Calculations on the band of the bend of OH bonded to Ga and In (mixed with the bend of OH bonded to two Zn; the 3rd highest in wavenumber of 3 such; one mode per cell) at the reacting site after the step O-H* + AlMe3 → O-AlMe2* + CH4 on a-InGaZnO$_{4}$ (6.9 OH/nm²) (1.2 nm² per periodic cell) with r2SCAN+rVV10 (remark: such values missed their lab check in r2SCAN+rVV10; one small patch, and a learned potential made the glass; the product may have lower forms) yield a harmonic wavenumber of 715 cm-1 and a harmonic wavenumber with D in place of H of 523 cm-1.
Calculations on the band of the Hf-O stretch of OH bonded to Hf and Ta (mixed with the Ta-O stretch of OH bonded to Hf and Ta; one mode per cell) at the reacting site after the step Ta-O-H* + HfCl4 → Ta-O-HfCl3* + HCl (earlier: TaCl5 binds at O-H and loses Cl as HCl, then H2O replaces the grafted group's Cl with OH, releasing HCl (four times)) on hydroxylated (101) face of α-cristobalite SiO$_{2}$ with 4.9 OH nm⁻² present as single silanols (1.6 nm² per periodic cell) with rev-vdW-DF2 (remark: such values missed their lab check in r2SCAN+rVV10; the product may have lower forms) yield a harmonic wavenumber of 425 cm-1.
With r2SCAN, we obtain for S incorporated on the O sublattice (SO) in bixbyite In$_{2}$O$_{3}$ (space group No. 206) (charge 0, C1 symmetry, local vibrational mode: the only one, mainly a stretch of In-S, in a phonon gap) (remark: its lab check passed, but had no case like this; may lie within the host's longitudinal optical band) a harmonic wavenumber of 274 cm-1 and a harmonic wavenumber (³⁴S in place of ³²S at the defect's S) of 273 cm-1.
Calculations on the C–vacancy complex (CAs–VAs) in ZB AsGa (charge +2, Cs symmetry, local vibrational mode: the 3rd highest of 3, mainly a stretch of Ga-C) with PBEsol at r2SCAN's lattice yield a harmonic wavenumber (64-site cell, one k-point) of 490 cm-1.
With RPBE at r2SCAN's lattice, we obtain for B on C's site next to B on Si's site in 3C-SiC (space group F-43m) (3C polytype, charge 0, C3v symmetry, local vibrational mode: the only one, mostly of atoms other than the defect's B and B, 2-fold degenerate, in a phonon gap) (remark: its lab check passed, but had no case like this) a harmonic wavenumber of 667 cm-1.
With PBEsol, we obtain for the band of the bend of CH bonded to two C and Pt (mixed with the C-C stretch of CH bonded to two C and Pt; the 3rd highest in wavenumber of 5 such; 3 modes per cell) at the reacting site after the step Pt(MeCp)Me3 → C9H15Pt* + H* (Pt(MeCp)Me3 dissociates at a C-H bond of the ring's methyl) on (2×2)-O/Ru(0001), 0.25 ML in hcp hollow sites (1.0 nm² per periodic cell) (remark: such values missed their lab check in r2SCAN+rVV10; the product may have lower forms) a harmonic wavenumber (intensity-weighted mean) of 1021 cm-1.
Calculations on Cu on Zn's site next to interstitial Li in wurtzite ZnO (space group P63mc) (charge +1, C1 symmetry, local vibrational mode: the 2nd highest of 2, mostly of atoms other than the defect's Li, in a phonon gap) with PBEsol at r2SCAN's lattice (remark: its lab check passed, but had no case like this) yield a harmonic wavenumber of 300 cm-1.
Calculations on the band of the C-C stretch of CH2 bonded to C and Si (mixed with the rock of CH3 bonded to C; C-C stretch of CH3 bonded to C; the lower in wavenumber of 2 such; one mode per cell) at the reacting site after the step N-H* + Si(nPr)Cl3 → N-Si(nPr)Cl2* + HCl on β-Si3N4(0001) with 6.0 NH2 and 6.0 NH per nm² (1.5 nm² cell) with rev-vdW-DF2 (remark: such values missed their lab check in r2SCAN+rVV10; the product may have lower forms) yield a harmonic wavenumber of 883 cm-1.
With rev-vdW-DF2, we obtain for the band of the torsion of CH3 bonded to N (mixed with the skeletal bend at Hf bonded to Ge and three N; Hf-N stretch of N bonded to two C and Hf; 5 modes per cell) at the reacting site after the step Ge-H* + Hf(NMe2)4 → Ge-Hf(NMe2)3* + HNMe2 on Ge(111), with one H on each top Ge atom (1.2 nm² cell) (remark: the product may have lower forms) a harmonic wavenumber (intensity-weighted mean) of 324 cm-1.
With HSE06 at r2SCAN's lattice, we obtain for the Ti–O complex (Ti$_\text{Zr}$–O$_\text{i}$) in monoclinic O$_{2}$Zr (space group No. 14) (charge +1, C1 symmetry, local vibrational mode: the only one, mainly a stretch of O-O) (remark: its lab check passed, but had no case like this) a harmonic wavenumber of 1138 cm-1.
Calculations on N incorporated on the O sublattice (NO) in bixbyite O$_{3}$Y$_{2}$ (charge +4, C1 symmetry, local vibrational mode: the 2nd highest of 3, an asymmetric O-N-O stretch) with r2SCAN (remark: its lab check passed, but had no case like this) yield a harmonic wavenumber of 907 cm-1 and a harmonic wavenumber (¹⁵N in place of ¹⁴N at the defect's N) of 889 cm-1.
Calculations on the band of the antisymmetric Mo-Cl stretch of Cl bonded to Mo and W (one mode per cell) at the reacting site before the step MoCl4* → MoCl3* + Cl* (earlier: MoCl5 dissociates at its bond to Cl) on bare W(110) surface (1.1 nm² per periodic cell) with rev-vdW-DF2 (remark: such values missed their lab check in r2SCAN+rVV10) yield a harmonic wavenumber of 301 cm-1.
With r2SCAN+rVV10, we obtain for the band of the scissor of SnH2 bonded to Ge (one mode per cell) at the reacting site after the step SnH4(g) → SnH3* + H* (at neighbouring atoms of two dimers in one row (bare Si and bare Ge)) on pristine Si(001)(2×1) (2.4 nm² per periodic cell) (remark: the product may have lower forms) a harmonic wavenumber of 674 cm-1 and a harmonic wavenumber with D in place of H of 480 cm-1.
Calculations on the P–Y complex (PSi–YZr) in tetragonal O$_{4}$SiZr (space group No. 141) (charge 0, C2v symmetry, local vibrational mode: the only one) with r2SCAN (remark: its lab check passed, but had no case like this; may lie within the host's longitudinal optical band) yield a harmonic wavenumber of 1129 cm-1.
With r2SCAN, we obtain for C on N's site next to interstitial H in wurtzite AlN (space group P63mc) (charge +4, C1 symmetry, local vibrational mode: the 2nd highest of 4, a bend or wag of H across its bond to C) (remark: the structure may be metastable in r2SCAN) a harmonic wavenumber of 1344 cm-1, a harmonic wavenumber (¹³C in place of ¹²C at the defect's C) of 1341 cm-1 and a harmonic wavenumber (¹⁵N in place of ¹⁴N at an N 1.50 Å from the defect's C) of 1342 cm-1.
With r2SCAN, we obtain for the Mg–H complex (Mg$_\text{Sc}$–H$_\text{i}$) in C-type O$_{3}$Sc$_{2}$ (charge 0, C1 symmetry, local vibrational mode: the 3rd highest of 3, a bend or wag of H across its bond to O) a harmonic wavenumber of 948 cm-1.
With RPBE at r2SCAN's lattice, we obtain for the B–N complex (B$_\text{Ga}$–N$_\text{i}$) in alpha-GaN (charge +1, Cs symmetry, local vibrational mode: the highest of 8, mainly a stretch of N-N) a harmonic wavenumber of 1447 cm-1.
With r2SCAN+rVV10, we obtain for the band of the Rh-C stretch of CH3 bonded to Al and Rh (one mode per cell) at the reacting site after the step AlMe3 → AlMe2* + Me* on bare Rh(111) surface (1.0 nm² per periodic cell) (remark: such values missed their lab check in r2SCAN+rVV10; the product may have lower forms) a harmonic wavenumber of 428 cm-1 and a harmonic wavenumber with D in place of H of 392 cm-1.
With PBEsol at r2SCAN's lattice, we obtain for the Si–W complex (SiHf–WHf) in monoclinic HfO$_{2}$ (space group No. 14) (charge +1, C1 symmetry, local vibrational mode: the highest of 2, mainly a stretch of O-Si) (remark: its lab check passed, but had no case like this) a harmonic wavenumber of 919 cm-1.
With HSE06 at r2SCAN's lattice, we obtain for the C–Y complex (CO–YAl) in corundum (Al$_{2}$O$_{3}$) (charge +3, C1 symmetry, local vibrational mode: the 2nd highest of 2, mainly a stretch of O-C) (remark: its lab check passed, but had no case like this) a harmonic wavenumber of 1012 cm-1.
With RPBE at r2SCAN's lattice, we obtain for the Si–vacancy complex (SiGe–VO) in rutile GeO$_{2}$ (charge 0, C2v symmetry, local vibrational mode: the 2nd highest of 2, in a phonon gap) (remark: its lab check passed, but had no case like this; may lie within the host's longitudinal optical band) a harmonic wavenumber of 468 cm-1.
Calculations on the band of the Ir-H stretch of IrH bonded to 9 Ir (one mode per cell) at the reacting site after the step Pt(MeCp)Me3 → C9H15Pt* + H* (Pt(MeCp)Me3 dissociates at a C-H bond of the ring's methyl) on bare Ir(111) (1.0 nm² cell) with PBEsol (remark: such values missed their lab check in r2SCAN+rVV10; the product may have lower forms) yield a harmonic wavenumber of 2162 cm-1.
Calculations on C on As's site next to interstitial H in zinc-blende AlAs (space group F-43m) (charge -2, C2v symmetry, local vibrational mode: the 14th highest of 14, mostly of atoms other than the defect's H and C, in a phonon gap) with r2SCAN (remark: its lab check passed, but had no case like this) yield a harmonic wavenumber of 239 cm-1 and a harmonic wavenumber (¹³C in place of ¹²C at the defect's C) of 238 cm-1.
Calculations on the band of the symmetric S-H stretch of hydrogen-bonded SH2 bonded to Zn (one mode per cell) at the reacting site after the step S-H* + MoO2Cl2 → S-MoO2Cl* + HCl on mixed adlayer of H$_{2}$S, SH and H on sphalerite-structure ZnS(110), formed by adsorbing one molecule per top-layer Zn and dissociating a third of the molecules (1.2 nm² per periodic cell) with rev-vdW-DF2 (remark: the product may have lower forms) yield a harmonic wavenumber of 2277 cm-1.
Calculations on P on Si's site next to P on Si's site in Si2N2O (space group Cmc21) (charge 0, C1 symmetry, local vibrational mode: the highest of 2, mainly a stretch of N-P) with PBEsol at r2SCAN's lattice (remark: its lab check passed, but had no case like this) yield a harmonic wavenumber of 1279 cm-1.
With r2SCAN+rVV10, we obtain for the band of the symmetric Ti-O stretch of O bonded to three Ti (the lower in wavenumber of 2 such; 11 modes per cell) on TiN(111), with a full layer of O in the places of the next N (0.9 nm² per periodic cell) (remark: such values missed their lab check in r2SCAN+rVV10; an idealized termination) a harmonic wavenumber (intensity-weighted mean) of 547 cm-1.